Calculations on the Ba2ZnN2(001)/Ge(100) interface with r2SCAN+rVV10 yield a minimum interfacial distance of 1.97 Å and an interface dipole (ID) of -3.30 eV.